Within PET-MAD-S 1.6 (machine-learned potential), KNa2YBr3Cl3 [P1] is found to have a formation energy per atom of -2.23 eV atom⁻¹.